First-principles data

| Formula | Symmetry | Case | Functional | Work function φ [eV] |
|---|---|---|---|---|
| LaZr8(001) surface | #139 | 9.0 Å slab | PBEsol | 3.76 |